Calculated properties

Compound	Symmetry	System	Functional	Average displacement of first-nearest-neighbor atoms away from the defect site [Å]	Greatest distance moved by any host atom [Å]
orthorhombic V₁₁Mo	Immm, no. 71	neutral vanadium vacancy defect (Va_V) (site 1 of 5), 24-atom cell	r2SCAN meta-GGA	-0.101	0.128
tetragonal Pb₂SeTe	P4/nmm, no. 129	neutral Pb-on-Se antisite defect (Pb_Se), 32-atom cell	r2SCAN meta-GGA	0.083	0.209
tetragonal Ga₄AlAs₅	I4̄m2, no. 119	neutral As vacancy defect (Vac_As) (site 1 of 3), 50-atom cell	r2SCAN meta-GGA	-0.258	0.279
In2PAs	Pm	neutral In-on-P antisite (site 2 of 3), 24-atom cell	r2SCAN meta-GGA	0.164	0.192
orthorhombic Rb₂SnSb₂	Ibam, no. 72	neutral Sn vacancy defect (Vac_Sn), 30-atom cell	r2SCAN meta-GGA	-0.573	0.972
rhombohedral ScZn₃GaO₆	R3m, no. 160	neutral O vacancy defect (Vac_O) (site 3 of 6), 33-atom cell	HSE06 hybrid DFT	-0.114	0.237
trigonal PdNi₂Ag₃In₉	P3m1, no. 156	neutral In vacancy defect (Vac_In) (next to 3 Ag, 6 In, 1 Ni and 1 Pd), 45-atom cell	r2SCAN meta-GGA	-0.242	1.040
In4Ga3Sb7	Imm2	neutral Ga vacancy (site 3 of 3), 28-atom cell	r2SCAN meta-GGA	-0.223	0.285
monoclinic In₂Al₂N₃P	Pm, no. 6	neutral N vacancy defect (Vac_N) (site 1 of 3), under -2.4% of biaxial strain in the (001) plane (on the ordered crystal's own axes), 32-atom cell	DFT (PBEsol)	0.292	2.909
Mg3Cu8Zn	Cm	neutral Cu vacancy (site 2 of 6), 36-atom cell	r2SCAN meta-GGA	-0.031	0.052
trigonal Ga₄Al₄Se₇S	P3m1, no. 156	neutral Ga vacancy defect (Vac_Ga) (site 1 of 4), 48-atom cell	r²SCAN+D3(BJ)	-0.678	1.380
cubic UPdCu₄	F4̄3m, no. 216	neutral Pd vacancy defect (Vac_Pd), 24-atom cell	r2SCAN meta-GGA	-0.007	0.039
Pt2SSe	P-4m2	neutral Se vacancy, 32-atom cell	r2SCAN meta-GGA	-0.100	0.125
Pd4Au3Al	I4/mmm	neutral Au-on-Al antisite, 32-atom cell	r2SCAN meta-GGA	0.059	0.109
orthorhombic GaAl₅PAs₅	Pmm2, no. 25	neutral Al-on-As antisite defect (Al_As) (site 2 of 5), 24-atom cell	r2SCAN meta-GGA	0.091	0.151
La2Y2O	P4/mmm	neutral Y-on-La antisite, 30-atom cell	r2SCAN meta-GGA	-0.206	0.206
orthorhombic InGa₅As₃Sb₃	Pmm2, no. 25	neutral Sb vacancy defect (Vac_Sb) (site 1 of 3), 24-atom cell	DFT (PBEsol)	-0.465	1.661
cubic Mg₇Au	Fm3̄m, no. 225	neutral Au-on-Mg antisite defect (Au_Mg) (next to 2 Au and 10 Mg), 64-atom cell	r2SCAN meta-GGA	-0.065	0.258
trigonal Sn₅Ge₂Si₅	P3m1, no. 156	neutral Ge-on-Sn antisite defect (Ge_Sn) (site 4 of 5), 36-atom cell	r2SCAN meta-GGA	-0.140	0.162
monoclinic Ga₈AsSb₇	P2, no. 3	neutral Sb-on-Ga antisite defect (Sb_Ga) (site 2 of 4), 32-atom cell	r2SCAN meta-GGA	0.277	0.278
cubic CsMnCl₃	-	neutral Cl vacancy defect (Vac_Cl), 40-atom cell	DFT (PBEsol)	0.150	0.150
Rh3CoAl4	P4/mmm	neutral Al vacancy (8-fold site), 32-atom cell	r2SCAN meta-GGA	-0.018	0.093
orthorhombic YRhPt	Imma, no. 74	neutral Y-on-Pt antisite defect (Y_Pt), 36-atom cell	r2SCAN meta-GGA	-0.002	0.164
tetragonal Ti₃Cu₄In	P4/mmm, no. 123	neutral Ti vacancy defect (Vac_Ti) (site 1 of 3), 32-atom cell	r2SCAN meta-GGA	-0.192	0.192